Computed values

PrScS₃ (praseodymium scandium sulfide) (space group Pnma) by DFT-r2SCAN → energy offset between the first and second valence bands 0.04 eV
GaI₂ (gallium(II) iodide) (space group C2/m) by r2SCAN+rVV10 → hole effective mass at 25° from the c axis 0.55 m_e, effective hole mass parallel to b 1.4 m_e, mh* at 6° from [101] 1.7 m_e